Simulation summary

Compound	Method	Remark	Calculated bandgap [eV]
O3-NaFeO2	PBEsol	not the ground state	0.00